Ru(0001) clean surface, reaction TiCl4 → TiCl3* + Cl* (dissociative adsorption), surface cell area 1.01 nm² by RPBE//r2SCAN+rVV10 (remark: not checked against measurements) -> adsorption energy before reaction (negative if bound) -0.90 eV
α-quartz SiO2(0001) with 9.7 geminal silanols per nm², etch step (*O)2Si(OH)2 + HF(g) → (*O)2SiF(OH) + H2O(g) (HF replacing OH, with a neighbouring group of the surface as the proton's relay), 1.44 nm² cell by ωB97M-V//r2SCAN+rVV10 (remark: not checked against measurements) -> adsorption energy before reaction (negative if bound) -0.46 eV, ΔE (separated reactants → separated products) -0.09 eV, reaction energy from the separated reactants to the adsorbed products, before desorption -0.46 eV, energy change on desorption of the gaseous product 0.37 eV